Computed values

[HSE] monoclinic AgMo(SO4)2 [#12]: computed band gap = 3.91 eV
[r²SCAN+U shifted to the HSE06 gap] monoclinic MnCl2F [#12]: 589 nm absorption coefficient due to k-conserving transitions = 2.9 per μm
[r²SCAN+SOC] Mn2Rh [Cmcm]: E_MCA = 0.032 meV per magnetic atom
[r²SCAN+U] monoclinic HgPuV2O8 [#12]: Hg-site Vzz = -53.9 ×10²¹ V/m², η of the EFG at Hg = 0.25, absolute value of the nuclear quadrupole coupling constant of mercury = 505 MHz, maximum mercury nuclear quadrupole resonance (NQR) frequency = 255 MHz
[HSE06+SOC] orthorhombic Ba2Si [#62]: intrinsic thermopower at 900 K = -44 μV K⁻¹
[r²SCAN] orthorhombic CaYAuS3 [#63], 197Au Mössbauer effect: electric quadrupole splitting at the gold nucleus = 1.71 mm/s, Au-site Vzz = 14.7 ×10²¹ V/m², η of the EFG at Au = 0.78
[r²SCAN+rVV10] 1L-GaSe/Al(111) interface: shift of the vacuum level caused by the 2D overlayer = -0.041 eV
[r²SCAN] triclinic Sr3Ru2O9 [#2]: hole mass mh at 2 degrees from [110] = 3.6 m0, hole mass mh at 7 degrees from [1−10] = 8.2 m0
[r²SCAN+rVV10 with HSE06 band edges] orthorhombic Cu2CdSiTe2Se2 [#42], Gd atom occupying a Cd lattice site (GdCd), defect formation energy minimized over growth conditions: E_form (EF at midgap) = 1.52 eV
[r²SCAN+rVV10 shifted to the HSE06 gap] NaAuUSe3 [Cmcm]: photon energy at which the direct absorption coefficient reaches 10 μm⁻¹ = 2.96 eV
[r²SCAN+SOC] tetragonal Ni4IrCu4 [#139]: local orbital moment on Ir for spin quantisation along the c axis = 0.210 μ_B, m_orb(Ni) for M ∥ a = 0.032 μ_B, m_orb(Ir) for M ∥ a = 0.142 μ_B
[r²SCAN+U] triclinic Tl2HgPu3O12 [#2]: Hg-site Vzz = -58.0 ×10²¹ V/m², η of the EFG at Hg = 0.26, absolute value of the nuclear quadrupole coupling constant of mercury = 542 MHz, maximum mercury nuclear quadrupole resonance (NQR) frequency = 274 MHz
[r²SCAN] tetragonal Zr4IrGa [#97]: Ir-site Vzz = -4.12 ×10²¹ V/m², η of the EFG at Ir = 0.00
[r²SCAN+rVV10 with HSE06 band edges] cubic PbSe(100)/cubic Sc2O3(100) (remark: this method missed its lab check): conduction band offset (PbSe relative to Sc2O3) = -2.50 eV
[r²SCAN] Hf3Rh5/Ga2AsSb(110) metal-semiconductor junction: interfacial energy = 0.51 J m-2
[r²SCAN+SOC] tetragonal ordered Mg0.9375Zn0.0625O [#123], holes: maximum PF/τ at 900 K = 18 ×10¹⁰ W/(m K² s)
[r²SCAN with hybrid band edges] Nb0.7Mg0.3O2.05/1L-MoS2 heterojunction (remark: a learned potential made the glass; this method failed its lab check): conduction band offset (Nb0.7Mg0.3O2.05 relative to MoS2) = 0.916 eV, valence band offset (MoS2 relative to Nb0.7Mg0.3O2.05) = 2.039 eV
[r²SCAN+rVV10] orthorhombic SnSb [#63]: visible light transmittance of a 10 nm film = 12 %
[r²SCAN] hexagonal Sm3NiAlS7 [#173]: Curie-Weiss temperature ΘCW (4f moments not included) = -99 K
[r²SCAN+rVV10] GaAl2Sb3 [Cc]: Sb rms displacement from equilibrium along a, ⟨u_a²⟩^(1/2), at 298 K = 0.097 Å, root mean square displacement (RMSD) of Sb along the crystallographic b axis at 298 K = 0.097 Å, Sb c-axis RMS displacement at 298 K = 0.097 Å
[r²SCAN+rVV10 and r²SCAN] tetragonal Ag2ZnGeTe4 [#82]: m* (hole polaron) = 0.20 m0
[r²SCAN with HSE06 band edges] BaSn(PO4)2 [C2/m], O vacancy, site 4i at 0.31 0 0.88, in the growth that favours it most (remark: further charges may be stable): defect formation energy at the valence band maximum (q = +2) = -3.79 eV
[r²SCAN+SOC] orthorhombic YMgCo2Ni2 [#44]: magnetocrystalline anisotropy K = 0.41 MJ/m³, E_MCA = 0.11 meV per magnetic atom, anisotropy field Ba = 2.2 T, magnetic hardness parameter κ = 1.55, upper limit of the energy product = 42 kJ/m³
[r²SCAN+SOC] rhombohedral KRhF6 [#148]: magnetocrystalline anisotropy K = 0.96 MJ/m³, E_MCA = 0.68 meV per magnetic atom